DFT results

[optB88-vdW+U] Be₂Zn₂SeSTe₂ (space group P3m1, No. 156): harmonic average of the effective mass of holes over crystal directions = 0.313 m0